r2SCAN run on Ta2Co3Si [P63/mmc], Ga substituting for Si, 1 in 6 finished: energy of substitution = 1.3 eV
r2SCAN run on CsCl-type YZn, lithium on the zinc site, 1 in 16 finished: lattice constant a = 3.574 Å, mean distance between the dopant and its 8 nearest neighbours = 3.154 Å, relative change in volume per atom = 0.637 %
HSE06 run on V9Ir [C2/m], (0 1 0) slab, 8.4 Å film finished: D(E) averaged from about 0.2 eV below to about 0.2 eV above EF = 0.794 states/eV per atom
SevenNet-0 (machine-learned potential) run on Ti8FeCoRh2 [I4/mmm] finished: polycrystalline transverse sound velocity = 2.321 km s⁻¹, Debye temperature ΘD from the average sound velocity = 317.2 K
LDA run on MgRuIrGe [F-43m], (1 1 0) slab, 4.3 Å film finished: D(E) averaged from about 0.2 eV below to about 0.2 eV above EF = 1.450 states/eV per atom
rVV10 run on TaBSe [R-3m], neutral interstitial tantalum, 24-atom cell, from the pure elements finished: defect formation enthalpy ΔHf = 3.8 eV
HSE06 run on RbScO2 [I-42d], (1 1 0) slab, 6.3 Å film finished: theoretical band gap Eg = 3.8 eV
r2SCAN run on Hf3NbCN2 [Imm2], (0 1 0) slab, 9.0 Å film finished: mean nearest-neighbor separation = 2.176 Å, vertical distance between the film's topmost and bottommost nuclei = 7.090 Å, minimum atomic pair distance r_min = 2.095 Å
PBEsol run on MnRhP [Pnma], (0 1 0) slab, 3.6 Å film finished: mean nearest-neighbor separation = 2.335 Å, vertical distance between the film's topmost and bottommost nuclei = 1.824 Å, minimum atomic pair distance r_min = 2.325 Å
HISS run on Ca5In2 [C2/c], neutral In vacancy, 28-atom cell finished: D(E) averaged from about 0.4 eV below to about 0.4 eV above EF = 0.410 states/eV per atom
r2SCAN run on chalcopyrite AISe, molybdenum on the indium site, 1 in 8 finished: theoretical largest spacing between adjacent energy levels near the Fermi level = 0.259 eV, theoretical energy gap between occupied and unoccupied states = 0.000 eV [experiment: undoped AgInSe2 (chalcopyrite, I-42d): band gap 1.24 eV]
HSE06 run on Ti6CN2 [P42/mnm], (0 0 1) slab, 9.1 Å film (remark: doubtful: it includes the strain energy of another functional's geometry) finished: surface energy per unit area = 2.9 J/m2